With DFT-PBEsol, we obtain for Rb₄AuI₃ in Cmmm, No. 65 an incompressibility of 11 GPa.
With DFT-PBEsol, we obtain for ZrPdCu in I4mm, No. 107 an incompressibility of 158 GPa.
With DFT-PBEsol, we obtain for GaAl2BSb4 in Pm an incompressibility of 61 GPa.
Calculations on MgIrCuGa in F4̄3m, No. 216 with DFT-HSE06 yield an incompressibility of 144 GPa.